DFT results

crystal & symmetry & functional & result \\
\hline
HfZrCo2 & Fm-3m & r²SCAN & d$_{NN}$(Hf–Co) 2.76 Å; d$_{NN}$(Zr–Co) 2.76 Å \\
AgSr$_{4}$ & No. 221 & r²SCAN & d$_{NN}$(Sr–Ag) 3.15 Å; shortest Sr–Sr distance 4.45 Å \\